r2SCAN gives SmEr3S6 (space group No. 11) (at a temperature of 600 K) a median heat-carrier MFP of 17 nm, a median group speed of heat-conducting phonon modes of 2.2 km/s and a median τ of heat-carrying phonons of 7.9 ps.
r2SCAN gives CuBe2GaSe4 (space group No. 121) (at a temperature of 600 K) a median heat-carrier MFP of 72 nm, a median group speed of heat-conducting phonon modes of 2.5 km/s and a median τ of heat-carrying phonons of 25 ps.
r2SCAN+rVV10 predicts that Ag2MnGaSe4 (space group No. 82) (at a temperature of 300 K) has a median heat-carrier MFP of 21 nm, a median group speed of heat-conducting phonon modes of 1.4 km/s and a median τ of heat-carrying phonons of 13 ps.
r2SCAN+rVV10 predicts that BaPtTe (space group P63/mmc) (at 300 K) has a median heat-carrier MFP of 22 nm, a median group speed of heat-conducting phonon modes of 1.6 km/s and a median τ of heat-carrying phonons of 14 ps.
r2SCAN gives In2SnTeO8 (space group No. 65) (at a temperature of 300 K) a median heat-carrier MFP of 62 nm, a median group speed of heat-conducting phonon modes of 3.5 km/s and a median τ of heat-carrying phonons of 16 ps.
r2SCAN gives ScNbPd2Sn2 (space group No. 31) (at a temperature of 600 K) a median heat-carrier MFP of 43 nm, a median group speed of heat-conducting phonon modes of 2.5 km/s and a median τ of heat-carrying phonons of 14 ps.
r2SCAN gives LaHO (space group No. 129) (at a temperature of 300 K) a median heat-carrier MFP of 130 nm, a median group speed of heat-conducting phonon modes of 2.9 km/s and a median τ of heat-carrying phonons of 35 ps.
r2SCAN+rVV10 predicts that BaSrMnS3 (space group No. 62) (at a temperature of 600 K) has a median heat-carrier MFP of 16 nm, a median group speed of heat-conducting phonon modes of 2.4 km/s and a median τ of heat-carrying phonons of 5.8 ps.
r2SCAN+U predicts that BaCoOsO6 (space group P312) (at 300 K) has a median heat-carrier MFP of 22 nm, a median group speed of heat-conducting phonon modes of 2.5 km/s and a median τ of heat-carrying phonons of 9.0 ps.
r2SCAN gives PdInF6 (space group No. 2) (at a temperature of 300 K) a median heat-carrier MFP of 19 nm, a median group speed of heat-conducting phonon modes of 2.7 km/s and a median τ of heat-carrying phonons of 6.5 ps.
r2SCAN predicts that BaMg2V2O8 (space group I41/acd) (at 300 K) has a median heat-carrier MFP of 19 nm, a median group speed of heat-conducting phonon modes of 2.5 km/s and a median τ of heat-carrying phonons of 8.2 ps.
r2SCAN predicts that SrCaCuO3 (space group No. 12) (at a temperature of 300 K) has a median heat-carrier MFP of 27 nm, a median group speed of heat-conducting phonon modes of 3.4 km/s and a median τ of heat-carrying phonons of 7.5 ps.